{"compound": "(110)-oriented tetragonal KTaN2 surface", "space_group": "I-42d", "system": "t_film = 8.2 Å", "method": "PBEsol", "ionization potential [eV]": 3.5}
{"compound": "(001)-oriented tetragonal Sc2MoO6 surface", "space_group": "P4_2/mnm", "system": "t_film = 18.5 Å", "method": "r²SCAN+D3(BJ)-ATM", "ionization potential [eV]": 4.6}
{"compound": "(10-10)-oriented trigonal K2Mg2Si2O7 surface", "space_group": "P-31m", "system": "t_film = 8.8 Å", "method": "sX-LDA", "ionization potential [eV]": 5.4}
{"compound": "(0001)-oriented hexagonal Mg3BN3 surface", "space_group": "P6_3/m", "system": "t_film = 8.9 Å", "method": "sX-LDA", "ionization potential [eV]": 5.5}
{"compound": "monoclinic Al2Se5", "space_group": "C2/m", "system": "freestanding sheet, 1-layer-thick film", "method": "HSE06+D3", "ionization potential [eV]": 6.0}
{"compound": "(10-10)-oriented hexagonal K2HfH6 surface", "space_group": "P-62m", "system": "t_film = 10.9 Å", "method": "r2SCAN", "ionization potential [eV]": 4.1}
{"compound": "HfTe5", "system": "freestanding sheet", "method": "HISS", "remark": "doubtful", "ionization potential [eV]": 5.3}
{"compound": "BeHg2Te3", "space_group": "Cmc21", "system": "(100) surface, 19.6 Å film", "method": "GAM", "ionization potential [eV]": 4.8}
{"compound": "trigonal NiSe2", "space_group": "P-3m1", "system": "freestanding sheet, 1-layer-thick film", "method": "optB86b-vdW", "ionization potential [eV]": 5.1}
{"compound": "trigonal CrSCl", "space_group": "P3m1", "system": "freestanding sheet, 2-layer", "method": "HISS", "remark": "doubtful", "ionization potential [eV]": 8.5}
{"compound": "(100)-oriented tetragonal NaAg2Cl3 surface", "space_group": "I4/mmm", "system": "t_film = 3.9 Å", "method": "HISS", "ionization potential [eV]": 7.4}
{"compound": "InAlSe3", "system": "point defect Vac_Se^0 (next to 3 Al) in a sheet, 45-atom simulation cell", "method": "r²SCAN+rVV10", "remark": "doubtful", "ionization potential [eV]": 6.5}